hydrolysis of the Si–O bond of Si(CH3)(OH)2-OSiH3 (a low-k organosilicate cluster model) in aqueous solution, 1 extra explicit H2O, pure water with no added etchant, direct, adduct-free
functional: LC-ωPBE-D3(BJ)/SMD//B3LYP-D4
remark: this method missed its lab check; the change with temperature is unreliable
log10 of the reaction rate per bond in 1/s from the Eyring equation for pure water at 80 °C: -7.5
log10 of the reaction rate per bond in 1/s from the Eyring equation for pure water at 160 °C: -5.3

aqueous cleavage of the Ge-O bond of GeH2(GeH3)-OH (a cluster model of germanium) by acid hydrolysis with H3O⁺, plus 3 explicit H2O, etchant conc. 1 M, proceeding associatively
functional: r²SCAN-D4/SMD//B3LYP-D4
remark: this method missed its lab check; the change with temperature is unreliable; rough, as its top isn't a saddle
log10 of the pseudo-first-order Eyring rate constant per bond in s⁻¹ at 80 °C and 1 mol/L etchant: 6.9
log10 of the pseudo-first-order Eyring rate constant per bond in s⁻¹ at 160 °C and 1 mol/L etchant: 6.5

reaction in water of the HF2⁻ anion with the silicon nitride model compound Si(OH)3-NH2 to break the Si–N bond, plus 2 explicit H2O, etchant conc. 1 M, proceeding associatively
functional: LC-ωPBE-D3(BJ)/SMD//B3LYP-D4
remark: this method missed its lab check; the change with temperature is unreliable; ωB97M-V's Si-N barriers are far below those from measured etch rates
log10 of the pseudo-first-order Eyring rate constant per bond in s⁻¹ at 80 °C and 1 mol/L etchant: 5.2

the aqueous cleavage of the V-O bond of VO(OH)2-OVO(OH)2 (a cluster model of V2O5) by HF with H3O⁺, 3 further explicit waters, etchant at 1 mol/L, its parts already together, a path on which the metal first binds the new group
functional: r²SCAN-D4/SMD//B3LYP-D4
remark: this method missed its lab check; the change with temperature is unreliable; the metal has fewer neighbors than in many solids, so may react far more easily than its film; the metal may hold too few waters; ωB97M-V's barriers on metals are below measured ones; forms with a further bridge, which can be much lower, were left out
decadic logarithm of the Eyring–Polanyi rate per bond in s⁻¹ at 80 °C with the pre-formed etchant complex at 1 mol dm⁻³: 4.2

the aqueous cleavage of the Si-O bond of SiF3-OSiH3 (a cluster model of SiO2) by H2O2 (keeping its O-O bond), 3 further explicit waters, etchant at 1 mol/L, associative path
functional: ωB97M-V/C-PCM//B3LYP-D4
remark: this method missed its lab check; the change with temperature is unreliable
log10 of the pseudo-first-order Eyring rate constant per bond in s⁻¹ at 80 °C and 1 mol/L etchant: 1.5

HCl-induced splitting of ScCl2(H2O)-NHSc(OH)2(H2O) (ScN model cluster) at its Sc–N bond under aqueous conditions, route starting with metal binding of the new group, in 1 M pre-associated etchant with 3 extra explicit solvent waters
functional: PBE0-D3(BJ)/SMD//B3LYP-D4
remark: this method missed its lab check; the change with temperature is unreliable; the metal has fewer neighbors than in many solids, so may react far more easily than its film; the metal may hold too few waters; ωB97M-V's barriers on metals are below measured ones; forms with a further bridge, which can be much lower, were left out
decadic logarithm of the Eyring–Polanyi rate per bond in s⁻¹ at 80 °C with the pre-formed etchant complex at 1 mol dm⁻³: 3.7

OH⁻-induced splitting of Ge(OGeH3)2(OH)-OGeH3 (GeO2 model cluster) at its Ge–O bond under aqueous conditions, plus 3 explicit H2O, etchant conc. 1 M, proceeding associatively
functional: ωB97M-V/C-PCM//B3LYP-D4
remark: this method missed its lab check; the change with temperature is unreliable
log10 of the pseudo-first-order Eyring rate constant per bond in s⁻¹ at 80 °C and 1 mol/L etchant: 7.6

the aqueous cleavage of the Hf-N bond of HfF3-NH2 (a cluster model of the oxidised surface of a nitride of Hf) by HF with H3O⁺, 3 further explicit waters, etchant at 1 mol/L, its parts already together, a path on which the metal first binds the new group
functional: LC-ωPBE-D3(BJ)/SMD//B3LYP-D4
remark: this method missed its lab check; the change with temperature is unreliable; the metal has fewer neighbors than in many solids, so may react far more easily than its film; the metal may hold too few waters; ωB97M-V's barriers on metals are below measured ones
decadic logarithm of the Eyring–Polanyi rate per bond in s⁻¹ at 80 °C with the pre-formed etchant complex at 1 mol dm⁻³: 5.1

the aqueous cleavage of the Si-Cl bond of Si(SiH3)3-Cl (a cluster model of silicon after a halogen's etch) by HF2⁻, no further explicit waters, etchant at 1 mol/L, associative path
functional: DLPNO-CCSD(T)/CBS//B3LYP-D4 plus ωB97M-V/SMD solvation
remark: this method missed its lab check; the change with temperature is unreliable; rough, as its top isn't a saddle; with so few waters the barrier may be far off
log10 of the pseudo-first-order Eyring rate constant per bond in s⁻¹ at 80 °C and 1 mol/L etchant: 7.7

Si-Si oxidation in Si(OH)3-Si(SiH3)(GeH3)2 (SiGe model cluster) by H2O2(aq), reactants plus 3 explicit H2O, etchant conc. 1 M, multistep oxidative route
functional: LC-ωPBE-D3(BJ)/SMD//B3LYP-D4
remark: this method missed its lab check; the change with temperature is unreliable
log10 of the pseudo-first-order Eyring rate constant per bond in s⁻¹ at 80 °C and 1 mol/L etchant: -6.2

the aqueous cleavage of the P-O bond of PO(OH)2-OPO(OH)2 (a cluster model of phosphosilicate glass) by HF2⁻, 3 further explicit waters, etchant at 1 mol/L, associative path
functional: ωB97M-V/SMD//B3LYP-D4
remark: this method missed its lab check; the change with temperature is unreliable
log10 of the pseudo-first-order Eyring rate constant per bond in s⁻¹ at 80 °C and 1 mol/L etchant: -0.3